Computed values

Crystal	Symmetry	Case	Method	Activation energy of Fe's diffusion with 2% of its sites empty, in dynamics under a universal potential [eV]
C15 ZrFe2	Fd-3m	element: Fe, temperature: 1200, vacancies: 2	PET-OMat, by classical dynamics	0.94